DFT results

Formula & Symmetry & System & Method & Remark & Result \\
\hline
La3IrIn & Pm-3m & (210) facet & DFT (PBE) & perhaps lowered by a distortion & surface energy per unit area 0.57 J m⁻² \\
Si: the Si(001) surface with 2 Br and 2 Si added, structure b1faf4 & - & - & PBEsol & - & relative energy (starting structure = 0) -1.90 eV \\
HfZr2 & C2/m & - & DFT (r2SCAN) & - & net spin moment 0.00 μB/atom \\
CuReO4 & I-4 & (100) surface & r2SCAN+rVV10 & - & surface energy per unit area 0.32 J m⁻² \\
Zr4Cu7Al4 & I-42m & - & DFT (r2SCAN) & - & net spin moment 0.00 μB/atom \\
BaPdAs & P2_13 & - & DFT (PBEsol) & - & E_form -0.96 eV/atom \\
ZrNiP & Pnma & - & DFT (r2SCAN) & - & E_form -1.19 eV/atom \\
rhombohedral perovskite BiAlO3 & - & - & r2SCAN+rVV10 & - & electron band mass 0.39 m0 \\
TiV2Fe5Ge2 & R-3m & - & DFT (r2SCAN) & - & net spin moment 0.00 μB/atom \\
Ni2Be & I4/mmm & (001) facet, ISPIN = 1 & DFT (PBE) & - & WF 4.87 eV \\
K2HgCl2F2 & I4/mmm & - & rev-vdW-DF2 & - & E_form -1.92 eV/atom \\
Ra3SbN & Pm-3m & - & r2SCAN+rVV10 & - & cell volume per atom 36.2 Å3/atom \\
Cd in Ag at 400 °C & - & - & PBEsol energies in the five-frequency model & - & activation energy Q for solute diffusion 1.70 eV \\
KNdBe4P4 & P-3m1 & (01-11) facet & DFT (r2SCAN) & - & surface energy per unit area 0.63 J m⁻² \\
GaAs:Be (47% AlAs, [Be] = 10^18.4 cm⁻³, growth temperature 450 °C, anion share 0.55) & - & - & r2SCAN & - & log10 of the hole concentration in cm⁻³ 18.26; acceptor ionization energy 0.0379 eV; supersaturation expressed as a chemical potential difference -0.302 eV \\
+0.5% strained H3C-Si-NH-Si-H dimer structure & - & - & DFT (PBE) & - & sum of the strain and steric energies 0.30 eV per dimer; IE 3.61 eV \\